Computed values

wurtzite Al0.83Sc0.17N alloyed with Y at 4.17% of the cation sites, zero external stress, single Al38Sc8Y2N48 SQS cell, concerted ferroelectric switching via layered hexagonal geometry by DFT (LDA) (remark: not checked against measurements) -> switching barrier 118.1 meV per formula unit, energy of the reversed state relative to the start, with the dopants left in place 0.9 meV per formula unit
HfO2/SiO2 on Si(001) (model 2), mean line of the regular Si atoms inside the Si in a stack by PBEsol on HSE06 geometries (remark: one small model of the interface; the frozen core made Si's shifts 12% too large in test molecules) -> standard deviation over atoms of the initial-state Si 2p shift 0.07 eV
HCHO adsorbed on Si-terminated NbSi2(10-12) by rev-vdW-DF2 (remark: the surface itself rearranges) -> zero-point energy change on adsorption 0.1 eV, net Bader charge on the adsorbate -1.18 e, work function change on adsorption (one adsorbate per 1.53 nm²) -0.26 eV, highest harmonic wavenumber of the adsorbate 2975 cm-1
TaO(NH2)3⁺ → Ta(NH2)3⁺ + O (gas phase) by ωB97M-V//ωB97X-D3(BJ) (remark: not checked against measurements) -> dissociation energy at 0 K 4.91 eV
the gas-phase dissociation TiF4(NHMe2)⁻ → TiF3(NHMe2) + F⁻ by ωB97M-V//ωB97X-D3(BJ) (remark: not checked against measurements) -> dissociation energy at 0 K 3.21 eV
perovskite CaTiO3, (001) film clamped to the lattice of SrVO3, space group P21/m, pseudocubic axes a ≤ b by DFT-PBEsol (remark: not checked against measurements; its symmetry isn't settled) -> lattice constant a 3.811 Å, lattice constant b 3.811 Å, lattice constant c 3.803 Å, volume per formula unit 55.20 Å³, mean bond angle at the anions that join octahedra 153.9 degrees, largest deviation of a cell angle from 90° 1.1 degrees
TaF5 adsorbed on bare CoSi2(111), ending in a Si-Co-Si trilayer, coverage 0.91 per nm², intact by r2SCAN+rVV10 (remark: not checked against measurements; partly dissociated, with a bond stretched by over 18%; counts from the monomer, though the vapour can be largely dimers) -> adsorption energy (negative if bound) -1.60 eV
atomic H adsorbed on Cu(100), with half a layer of Cl in fourfold hollows (c(2×2)), 0.99/nm² coverage by r2SCAN+rVV10 -> net Bader charge on the adsorbate -0.31 e, work function change on adsorption 0.03 eV, magnitude of the adsorbate's Hirshfeld spin moment 0.00 μB
monoclinic zirconium(IV) oxide (P2_1/c, no. 14), H_i-Cl_O, most favourable atomic arrangement for each defect charge by DFT-HSE06 (remark: not checked against measurements) -> change in formation energy at a hydrostatic volume change of -1.5% (charge +2, Fermi level at the valence band top) 78 meV, change in formation energy at a hydrostatic volume change of +1.5% (charge +2, Fermi level at the valence band top) -144 meV, change in formation energy at -2% biaxial strain in the (001) plane (charge +2, Fermi level at the valence band top) 441 meV, change in formation energy at +2% biaxial strain in the (001) plane (charge +2, Fermi level at the valence band top) -463 meV, change in formation energy at -1% strain under uniaxial stress along [100] (charge +2, Fermi level at the valence band top) -42 meV, change in formation energy at +1% strain under uniaxial stress along [100] (charge +2, Fermi level at the valence band top) 25 meV
Ru(0001) (clean surface), reaction HfCp(NMe2)3 → Hf(C5H5)(NMe2)2* + NMe2* (HfCp(NMe2)3 = (cyclopentadienyl)tris(dimethylamido)hafnium) at a full inhibitor layer of diethyl sulfide (bound by Et2S → C2H5S* + C2H5*; 2.5 per nm²), supercell area of 1.57 nm² by r2SCAN+rVV10 (remark: not checked against measurements; the inhibitors move aside, over an unknown barrier) -> reaction energy (from the separated reactants to the adsorbed products) 1.38 eV
wurtzite GaN alloyed with Sc at 41.7% of the cation sites, (0001) film, -2% epitaxial strain, one Ga28Sc20N48 SQS supercell by DFT-PBEsol (remark: not checked against measurements) -> electromechanical coupling kt² 4.8 %
amorphous SiO2 surface carrying 4.1 × 10¹⁴ OH/cm², band of the bend of OH bonded to Si (mixed with the motion of the slab's own bonds; Si-O stretch of OH bonded to Si; the 3rd highest in wavenumber of 4 such; one mode per cell) at the reacting site before the step O-H* + SiMe2(NMe2)2 → O-SiMe(NMe2)2* + CH4, simulation cell of 1.5 nm² by rev-vdW-DF2 (remark: such values missed their lab check in r2SCAN+rVV10; one small patch, and a learned potential made the glass; less sure, as it couples to atoms that were held) -> harmonic wavenumber 851 cm-1